Computed values

## AlBaSi (#187)
PBEsol results
formation energy per atom: -0.42 eV atom⁻¹

## Ba2ZnAsBi (#46)
PBE results
formation energy per atom: -0.84 eV atom⁻¹

## EuNiAs (P63/mmc)
PBE+U results
formation energy per atom: -0.81 eV atom⁻¹

## CuRu2 (#123)
PET-OMat-S (machine-learned potential) results
formation energy per atom: 1.06 eV atom⁻¹

## HgPbSSe (P3m1)
LDA results
formation energy per atom: -0.27 eV atom⁻¹

## ZrZnO2Se (#123)
MACE-MPA-0 (machine-learned potential) results
formation energy per atom: -1.75 eV atom⁻¹

## InAl5P4As2 (#8)
r2SCAN results
remark: doubtful: it includes the strain energy of another functional's geometry
formation energy per atom: -0.63 eV atom⁻¹

## TaNbCN (R3m)
PBE results
remark: doubtful: it includes the strain energy of another functional's geometry
formation energy per atom: -0.83 eV atom⁻¹

## PtNi3Al4 (Pm)
SevenNet-l3i5 (machine-learned potential) results
formation energy per atom: -0.72 eV atom⁻¹

## NbHf2C2N (#156)
PBE results
formation energy per atom: -1.11 eV atom⁻¹

## Sn5Pb3O8 (P4mm)
LDA results
remark: doubtful: it includes the strain energy of another functional's geometry
formation energy per atom: -1.43 eV atom⁻¹

## SnCu2Ag (#160)
r2SCAN results
formation energy per atom: 0.12 eV atom⁻¹

## Sn4Au3InCu4 (#99)
PBEsol results
remark: doubtful: it includes the strain energy of another functional's geometry
formation energy per atom: -0.06 eV atom⁻¹

## ZrSiC2 (#186)
PBEsol results
formation energy per atom: 0.00 eV atom⁻¹

## WNbO4 (#119)
LDA results
formation energy per atom: -2.60 eV atom⁻¹

## WN (P63mc)
rSCAN results
formation energy per atom: -0.16 eV atom⁻¹
measured: WN (phase not stated): formation enthalpy = -24 kJ/mol

## MoWSe3Te (#156)
SCAN results
remark: doubtful: it includes the strain energy of another functional's geometry
formation energy per atom: -0.44 eV atom⁻¹

## Pb2CaSrO6 (#121)
MACE-MPA-0 (machine-learned potential) results
formation energy per atom: -1.83 eV atom⁻¹

## Fe2MnCrO6 (#11)
PBE+U results
formation energy per atom: -1.76 eV atom⁻¹

## CoTeVO6 (#102)
PBE+U results
formation energy per atom: -1.82 eV atom⁻¹

## ferroelectric orthorhombic zirconium oxide
r2SCAN results
formation energy per atom: -3.73 eV atom⁻¹
measured: ZrO2 (monoclinic, P21/c): formation enthalpy = -1080 kJ/mol (298 K)

## Mg2HfTiO6 (P4/mmm)
MACE-MPA-0 (machine-learned potential) results
formation energy per atom: -2.70 eV atom⁻¹

## Al2ScYN4 (#166)
PET-OMat-S (machine-learned potential) results
formation energy per atom: -1.40 eV atom⁻¹

## Cs2V6O13 (C2/m)
PBE+U results
formation energy per atom: -2.42 eV atom⁻¹